Task: estimate the G0W0@ωB97X-D3(BJ)//ωB97X-D3(BJ) result for gaseous Ta(SiH3)Cl4 (name: tetrachloro(silyl)tantalum) (remark: not checked against measurements).
Answer: binding energy of occupied level 1, counted from the highest, with levels of like energy grouped 9.7 eV, binding energy of occupied level 2, counted from the highest, with levels of like energy grouped 11.6 eV, binding energy of occupied level 3, counted from the highest, with levels of like energy grouped 11.9 eV, binding energy of occupied level 4, counted from the highest, with levels of like energy grouped 12.4 eV, binding energy of occupied level 5, counted from the highest, with levels of like energy grouped 12.5 eV and binding energy of occupied level 6, counted from the highest, with levels of like energy grouped 13.1 eV

Q: What does rev-vdW-DF2 give for the band of the symmetric C-H stretch of CH3 bonded to C (one mode per cell) at the reacting site after the step N-H* + Si(nPr)(OMe)3 → N-Si(nPr)(OMe)2* + MeOH on β-Si3N4(0001) with 6.0 NH2 and 6.0 NH per nm² (1.5 nm² cell) (remark: such values missed their lab check in r2SCAN+rVV10; the product may have lower forms)?
A: The wave number (harmonic) is 2922 cm-1.